First-principles data

crystal & symmetry & system & theory & remark & net magnetic moment μ [μB/atom] \\
\hline
TiNbCo4Ag2 & P-4m2 & - & LDA & - & 0.05 \\
CuMnP$_{2}$Y & I$\bar{4}$m2 & - & PBEsol & not the ground state & 0.34 \\
FeMg6Ge2 & P-62m & - & optPBE-vdW & - & 0.17 \\
O$_{8}$U$_{3}$ & Cmmm & under biaxial strain of +2.25% in the (010) plane, other dimensions fixed & PBEsol+U & - & 0.18 \\